Calculated properties

amorphous 55Ta₂O₅-45Bi₂O₃ (mol%) by r2SCAN with HSE06's shift (remark: a learned potential made the glass) -> calculated Tauc gap 4.02 eV, refractive index at 633 nm 2.227
amorphous Hf88Ba12 oxynitride with 41% N by r2SCAN with HSE06's shift (remark: a learned potential made the glass) -> calculated Tauc gap 3.33 eV, refractive index at 633 nm 2.354